DFT results

At the a search for hops corrected in HSE06 (with a learned potential, which alone relaxed some or all structures) level, Ca1 Cd1 F8 Na1 Y1 (space group Pmmm) (ion: F, by: vacancy, directions: 3) (remark: here with no correction for the supercell's size) shows a migration barrier for F by vacancies in all three directions, by HSE06 of 0.681 eV.
According to r2SCAN+rVV10, Te4 V5 (space group C2/m) has a shear modulus of 34 GPa and a Young's modulus of 85 GPa.
According to r2SCAN+rVV10, Ag3 P4 S12 Tl5 (space group C2/c) has a volume of 23.9 Å³/atom.
At the DFT (r2SCAN) level, P1 Sc2 Sn1 (space group R-3m) shows a density of 4.58 g/cm³, an energy above competing phases of 31 meV/atom, a cohesive energy of 4.84 eV/atom and a states at Fermi level of 0.36 per eV per atom.
At the DFT (r2SCAN) level, a (0001)-oriented surface of In1 S2 Ta1 (space group P-6m2) (remark: on (0001), next to In) shows a barrier to splitting gaseous H2 in r2SCAN of 1.654 eV, a transition-state energy for splitting H2 in r2SCAN of 1.65 eV and an energy of H2's fragments side by side in r2SCAN of 1.29 eV.
According to DFT (r2SCAN), Pd3 Sc1 Zn2 (space group Cmmm) has a density of 9.11 g/cm³, an energy above competing phases of 15 meV/atom, a cohesive energy of 3.94 eV/atom and a states at Fermi level of 0.26 per eV per atom.
According to DFT-PBEsol, Sr2PdSn6 (space group Cmce) has a magnetic moment of 0.00 μB/atom.
At the r2SCAN+rVV10 level, YFe (space group R-3m) shows a density of 5.22 g/cm³, an energy above competing phases of 170 meV/atom, a cohesive energy of 4.47 eV/atom and a states at Fermi level of 0.86 per eV per atom.
According to r2SCAN0, Ba8 O24 Ta1 Zr7 (space group Pm-3m) has a calculated band gap of 0.00 eV.
At the r2SCAN, Reuss's bound at 300 K level, N1 Si1 Ti3 (space group Cmcm) shows a Reuss bulk modulus at 300 K by r2SCAN of 179.9 GPa.
According to DD-RSH-CAM, as a correction to r2SCAN+rVV10, a (100)-oriented surface of Ag2 S1 Sn1 Te2 (space group Cmc21) has an ionisation energy by DD-RSH-CAM of 5.28 eV and an electron affinity by DD-RSH-CAM of 4.44 eV.
According to DFT-PBEsol, Ge5 Ti6 (space group Ibam) has a density of 6.33 g/cm³, an energy above competing phases of 9 meV/atom and a states at Fermi level of 0.90 per eV per atom.
According to r2SCAN+D4, the (20-1) surface of SbTeSe (space group C2/m) has a surface energy of 0.19 J/m2.
At the DFT (r2SCAN) level, O13 Ra3 V4 (space group C2/c) shows a density of 5.11 g/cm³, an energy above competing phases of -3 meV/atom and a cohesive energy of 5.92 eV/atom.
According to DFT (r2SCAN), ZrNbGe (space group I4/mmm) (face: (0 0 1)) has a surface energy of the lowest termination of (001) of 1.61 J/m² and a work function of the lowest termination of (001) of 4.54 eV.
At the hybrid DFT (HSE06) level, spinel zinc gallium oxide (space group Fd-3m) shows a calculated least direct gap of 4.56 eV and a calculated band gap with spin-orbit coupling of 4.36 eV.
According to DFT (r2SCAN), Cs7 I24 Mg1 Pd4 (space group Cm) has a formation energy of -0.89 eV/atom.
According to DFT (r2SCAN), Cd1 Mn1 Sb1 (space group P4/nmm) has a shear modulus of 24 GPa and a Young's modulus of 63 GPa.
According to hybrid DFT (HSE06), PbSb2O6-type calcium metaantimonate (space group P-31m) has a calculated least direct gap of 5.05 eV and a calculated band gap with spin-orbit coupling of 4.75 eV. Experiment gives it a band gap of 3.6 eV (layered structure).
According to hybrid DFT (HSE06), As2 Ca1 O6 (space group P-31m) has a calculated least direct gap of 6.01 eV and a calculated band gap with spin-orbit coupling of 5.71 eV.
At the RPBE level, a (010)-oriented surface of Ge1 Mn5 (space group Cmmm) (remark: relaxed again to a volume 9% smaller than its try's) shows an adsorption energy of H by RPBE of -0.17 eV, an adsorption energy of Cl by RPBE of -1.70 eV and an adsorption energy of H less that of Cl by RPBE of 1.52 eV.
According to r2SCAN+U, a (01-12)-oriented surface of α-chromic oxide has an ionization potential of 5.43 eV.
According to RPBE, fluorite-type nickel disilicide has an adsorption energy of O by RPBE of 0.39 eV.
At the r2SCAN+rVV10 level, a (100)-oriented surface of Al1 As3 Ca3 (space group Pnma) shows an ionization potential of 3.56 eV.